DFT results

formula	space group	functional	result
Ag2 Ge1 S4 Zn1	Pc	r²SCAN	net spin moment 0.00 μB per atom
SnWO4	P21/c	r²SCAN, of the electrons alone, at long wavelengths	optical anisotropy Δn 0.139; optical index n 2.305
Cu$_{5}$Sb$_{2}$	R-3m	r²SCAN	ΔE$_{f}$ 0.07 eV atom⁻¹
Si$_{5}$O$_{4}$N$_{4}$ (110)	Pca2$_{1}$	r²SCAN	specific surface energy 2.18 J m-2